Calculations on the Te–H complex (Te_P–H_i) in zinc-blende GaP (charge +1, spin 1/2, about Cs symmetry) with PBEsol on HSE06 geometries (remark: this charge is never the stable one) yield a summed spin population Σρ(Ga) of 0.45 electrons, a summed spin population Σρ(H) of 0.18 electrons, a summed spin population Σρ(P) of 0.37 electrons and a summed spin population Σρ(Te) of 0.01 electrons.
Calculations on the Sn–vacancy complex (Sn_Ga–V_Ga) in beta-Ga2O3 (charge 0, spin 1, on the Ga site with 4 O at a mean 1.84 Å and the Ga site with 4 O at a mean 1.84 Å, about C2h symmetry) with DD-PBE0 on HSE06 geometries yield a summed spin population Σρ(Ga) of -0.03 electrons, a summed spin population Σρ(O) of 2.03 electrons and a summed spin population Σρ(Sn) of 0.00 electrons.